Calculated properties

HfPtSi (Pnma) was studied in LAK (remark: doubtful: it includes the strain energy of another functional's geometry), where its ΔHf equals -1.12 eV per atom. Within DFT-r2SCAN, Al₂Ga₂B₂Sb₃P₃ (C2, #5) is found to have an atomic volume of 20.9 Å³ per atom. SnBa₄SiTe₈ (Pm, #6) was studied in DFT-r2SCAN, where its ρ equals 5.143 g/cm^3, its average nearest-neighbour interatomic distance equals 2.883 Å, its lattice parameter along the a axis equals 7.814 Å, its length of lattice vector b equals 7.782 Å, its lattice parameter c equals 9.588 Å and its lattice angle β of the conventional cell equals 108.1 degrees. SnPb₂S₃ (P2₁/m, #11) was studied in DFT-PBEsol (remark: without LO-TO splitting), where its maximum zone-center phonon frequency (no LO-TO splitting) equals 234 cm-1. Within DFT-r2SCAN, Al₂Cu₃Ti (P4/mmm, #123) is found to have a total magnetic moment per atom of 0.14 μB per atom. Within DFT-PBEsol, Al₂Ag₂Se₃S (C2, #5) (remark: doubtful: two programs disagree under PBEsol) is found to have a VRH Poisson's ratio of 0.356 and an aggregate compressional wave velocity VP of 4.084 km s⁻¹. GaCo₅ (Cmmm, #65) was studied in MACE-MPA-0 (machine-learned potential), where its bulk elastic modulus equals 177 GPa. Within HISS, ZnAgAu₂ (P4/mmm, #123) (pressure: 8 GPa) (remark: without LO-TO splitting) is found to have a maximum zone-center phonon frequency (no LO-TO splitting) of 193 cm-1. Within SCAN, ordered Ge₀.₆Si₀.₄ (Imm2, #44) is found to have a ΔHf of 0.03 eV per atom. ordered Mg₀.₅Zn₀.₅Cu (P4/mmm, #123) was studied in DFT-HSE06 (remark: doubtful), where its average Fermi velocity equals 13.40 10⁵ m/s. ScYTe (P4/nmm, #129) was studied in optB88-vdW (remark: doubtful: the average over energy may be far from the value at the Fermi level itself, and can even change the other way), where its density of states within about 0.2 eV of the Fermi energy equals 0.953 states/eV per atom. Cu₂TeI₅Br (P1, #1) was studied in HSE06+D3(BJ), where its calculated band gap Eg equals 1.98 eV.